Task: estimate the B3LYP result for PbB2GeO6 [R-3] (remark: without LO-TO splitting).
Answer: ω_max(Γ) 1225 cm^-1

Q: What does rVV10 give for Ti3S2Te4 [P3m1, No. 156] (at 6 GPa) (remark: without LO-TO splitting)?
A: The ω_max(Γ) is 340 cm^-1.

Q: What does DFT (PBEsol) give for La3Tl2Ga [P-3m1] (remark: without LO-TO splitting)?
A: The ω_max(Γ) is 125 cm^-1.

Q: What does optB88-vdW give for SrHN [I4mm, No. 107] (remark: without LO-TO splitting)?
A: The ω_max(Γ) is 3156 cm^-1.

Task: estimate the Stillinger-Weber (force field) result for Hg6S5Se [R3m, No. 160] (remark: without LO-TO splitting).
Answer: ω_max(Γ) 347 cm^-1

Task: estimate the DFT (PBEsol) result for Rb2BeO2 [I4/mmm] (remark: without LO-TO splitting).
Answer: ω_max(Γ) 1413 cm^-1

Q: What does DFT (PBEsol) give for NdIrSi3 [I4mm, No. 107] (remark: without LO-TO splitting)?
A: The ω_max(Γ) is 401 cm^-1.

Task: estimate the hybrid DFT (HSE06) result for SrCaTi2SnO8 [Cm, No. 8] (remark: without LO-TO splitting).
Answer: ω_max(Γ) 695 cm^-1

Q: What does PET-MAD-S 1.6 (machine-learned potential) give for Hf2VMo2 [R-3m, No. 166] (remark: without LO-TO splitting)?
A: The ω_max(Γ) is 235 cm^-1.

Task: estimate the DFT (PBEsol) result for CoAuCu [P3m1, No. 156] (biaxial ε_∥ = +3%, (11-20) plane) (remark: without LO-TO splitting).
Answer: ω_max(Γ) 225 cm^-1

Q: What does DFT (r2SCAN) give for FeIn3 [P42/mnm] (on the lattice of RuIn3) (remark: without LO-TO splitting)?
A: The ω_max(Γ) is 231 cm^-1.

Task: estimate the PET-MAD-S 1.6+D3(BJ) (machine-learned potential) result for Be2F3I [Cm] (remark: without LO-TO splitting).
Answer: ω_max(Γ) 1027 cm^-1

Q: What does DFT (r2SCAN) give for BaSrZnAs2 [Cmc21, No. 36] (remark: without LO-TO splitting)?
A: The ω_max(Γ) is 187 cm^-1.

Task: estimate the r²SCAN+D3(BJ)-ATM result for CsYS2O8 [P-3m1, No. 164] (cell parameters taken from CsScS2O8) (remark: without LO-TO splitting).
Answer: ω_max(Γ) 1313 cm^-1

Q: What does PET-OMat-S (machine-learned potential) give for Mg2CdHgZn2Te6 [P2] (-2.4% biaxial strain in the (001) plane) (remark: without LO-TO splitting)?
A: The ω_max(Γ) is 275 cm^-1.

Q: What does DFT (r2SCAN) give for CuCdAlS3 [Cm] (remark: without LO-TO splitting)?
A: The ω_max(Γ) is 469 cm^-1.